First-principles data

| Compound | Symmetry | Case | Theory | Remark | Result |
|---|---|---|---|---|---|
| orthorhombic ordered Sc2In0.5Ga0.5 | Amm2, orthorhombic | - | DFT-LDA | - | density of electronic states g(E) within roughly 0.4 eV on either side of the Fermi level 1.218 states/eV per atom |
| tetragonal Co3 Fe5 Ni1 Pt1 | P4mm, tetragonal | - | DFT (PBEsol) | - | net magnetization 1.98 μB per atom |
| Rh5Ni | P4/mmm | (110) surface, 3.8 Å film | HSE12 | - | calculated electronic band gap 0.00 eV |
| tetragonal N5 Ta4 | I4/m, tetragonal | lead replacing tantalum (Pb_Ta), 1 out of 16 | r²SCAN+SOC | doubtful: it includes the strain energy of another functional's geometry | energy of substitution 7.57 eV |